Simulation summary

1. the gas-phase reaction TaCl5(NCMe) → TaCl5 + MeCN, NCMe: acetonitrile: PBE0-D3(BJ) Ta-N bond length to the leaving ligand in the reactant 2.270 angstrom, summed Wiberg-Mayer bond order to the departing ligand 0.36, compliance-based force constant of the bond that breaks 102 N/m, total Bader charge of the departing ligand in the reactant complex 0.07 e, electronic dissociation energy to frozen fragments 118 kJ/mol
2. gas-phase reaction Ta(NMe2)5 → Ta(NMe2)4 + NMe2: PBE0-D3(BJ) Ta-N bond length to the leaving ligand in the reactant 2.039 angstrom, summed Wiberg-Mayer bond order to the departing ligand 0.90, compliance-based force constant of the bond that breaks 269 N/m, total Bader charge of the departing ligand in the reactant complex -0.54 e, electronic dissociation energy to frozen fragments 380 kJ/mol
3. the gas-phase reaction TaF5(NCMe) → TaF5 + MeCN, NCMe: acetonitrile: PBE0-D3(BJ) Ta-N bond length to the leaving ligand in the reactant 2.298 angstrom, summed Wiberg-Mayer bond order to the departing ligand 0.34, compliance-based force constant of the bond that breaks 102 N/m, total Bader charge of the departing ligand in the reactant complex 0.09 e, electronic dissociation energy to frozen fragments 130 kJ/mol
4. gas-phase reaction TaCl4(NHMe) → TaCl4 + NHMe: PBE0-D3(BJ) Ta-N bond length to the leaving ligand in the reactant 1.933 angstrom, summed Wiberg-Mayer bond order to the departing ligand 1.18, compliance-based force constant of the bond that breaks 387 N/m, total Bader charge of the departing ligand in the reactant complex -0.38 e, electronic dissociation energy to frozen fragments 414 kJ/mol